{"formula": "LaAg2Bi2", "sg": "Cmcm", "xc": "r2SCAN meta-GGA", "density [g/cm3]": 9.73, "E_coh [eV atom⁻¹]": 3.36, "DOS at EF [per eV per atom]": 0.27}
{"formula": "kappa-Hf9Mo4Ge", "xc": "r2SCAN meta-GGA", "density [g/cm3]": 12.18, "E_hull (compound itself excluded from the hull) [meV atom⁻¹]": -5, "E_coh [eV atom⁻¹]": 6.21, "DOS at EF [per eV per atom]": 0.57}
{"formula": "FeRh4Si2", "sg": "R-3m, no. 166", "case": "(0001) face", "xc": "r2SCAN meta-GGA", "workfunction [eV]": 4.3}
{"formula": "Lu7Y8MnO16(O2)8", "sg": "P1, no. 1", "xc": "r2SCAN meta-GGA", "elastic shear modulus [GPa]": 64, "Young's modulus of elasticity [GPa]": 167}
{"formula": "TiNiSi-type MnCoSi", "case": "double counting: fixed, kelvin: 600", "xc": "r²SCAN+DMFT at 600 K with a fixed double counting, paramagnetic", "paramagnetic DMFT band gap [eV]": 0.0, "largest long-lived local moment along one axis in paramagnetic DMFT [μB]": 2.54, "largest equal-time local moment along one axis in DMFT [μB]": 2.98}
{"formula": "In3GaBi4", "sg": "P-43m, no. 215", "xc": "r²SCAN+rVV10", "formation energy from the elements [eV atom⁻¹]": 0.1}
{"formula": "MgGaVO4", "sg": "P4_122, no. 91", "xc": "r²SCAN+U", "atomic volume [Å^3/atom]": 10}
{"formula": "YRuRh3Ge6", "sg": "Cmm2, no. 35", "case": "spin-restricted", "xc": "r2SCAN meta-GGA", "formation energy from the elements [eV atom⁻¹]": -0.6}
{"formula": "GaGeO3", "sg": "P-31m, no. 162", "case": "zinc on the gallium site", "xc": "the study of a defect in DD-RSH-CAM (with r²SCAN's lattice and size correction)", "donor level below the CBM (DD-RSH-CAM) [eV]": 4.07, "acceptor charge transition level (CTL) of the defect above EV in DD-RSH-CAM [eV]": 1.36, "deepest defect level from the nearest band edge (DD-RSH-CAM) [eV]": 1.36}
{"formula": "CaIrO3-type MgGeO3", "case": "platinum on the germanium site", "xc": "r²SCAN, against HSE06's band edges", "donor ionisation energy (EC − ED) [eV]": 3.33, "acceptor ionization energy [eV]": 4.03, "min(ET − EV, EC − ET) for the deepest defect level [eV]": 1.40}
{"formula": "Zr2AsTe2", "sg": "R-3m, no. 166", "case": "(0001) face", "xc": "vdW-DF3-opt2", "workfunction [eV]": 5.1}
{"formula": "Cu15AuP16N32", "sg": "I-4, no. 82", "xc": "r2SCAN meta-GGA", "bulk modulus B [GPa]": 219}
{"formula": "Zr8Si7O28(AsO4)", "sg": "I-4, no. 82", "xc": "PBE0", "atomic volume [Å^3/atom]": 10}
{"formula": "AgZn2AlTe4", "sg": "I-42m", "xc": "r²SCAN+rVV10", "formation energy from the elements [eV atom⁻¹]": -0.5}
{"formula": "CuNb2CS2", "sg": "P3m1, no. 156", "xc": "DFT (PBEsol)", "elastic shear modulus [GPa]": 78, "Young's modulus of elasticity [GPa]": 203}
{"formula": "Li3Zn(CO3)(PO4)", "sg": "P2_1, no. 4", "xc": "r2SCAN meta-GGA", "magnetic moment per atom [μ_B/atom]": 0.0}
{"formula": "MgCdGe2P4", "sg": "I-4, no. 82", "case": "carbon on the phosphorus site", "xc": "the study of a defect (r²SCAN, against HSE06's band edges)", "defect formation energy (DFE) with EF at the center of the band gap, under defect-favoring growth conditions [eV]": 2.21, "ΔHf of the defect at EF = E_VBM + Eg/2 on its energetically preferred site, in its most favorable growth limit [eV]": 2.21}
{"formula": "La8Ga7SbO24", "sg": "P-1, no. 2", "xc": "HSE06 hybrid DFT", "atomic volume [Å^3/atom]": 12}
{"formula": "CaTi16C8As7", "sg": "P-6m2, no. 187", "xc": "r2SCAN meta-GGA", "elastic shear modulus [GPa]": 79, "Young's modulus of elasticity [GPa]": 203}
{"formula": "CaPd4P3", "sg": "Pnma, no. 62", "case": "(013) face", "xc": "r2SCAN meta-GGA", "specific surface energy [J/m^2]": 0.8}
{"formula": "ScNiC2", "sg": "P4/nmm, no. 129", "xc": "r2SCAN meta-GGA", "formation energy from the elements [eV atom⁻¹]": -0.4}
{"formula": "MnCoGa", "sg": "P-3m1, no. 164", "case": "(11-20) face", "xc": "r2SCAN meta-GGA", "specific surface energy [J/m^2]": 1.8}
{"formula": "Cs24Pr7WO24", "sg": "Cm", "xc": "r²SCAN0", "remark": "4f moments left out; the magnetic order is undecided", "magnetic moment per atom [μ_B/atom]": 0.0}
{"formula": "Sc3ZrO", "sg": "Cm, no. 8", "case": "(42-1) face", "xc": "r²SCAN+rVV10", "specific surface energy [J/m^2]": 1.6}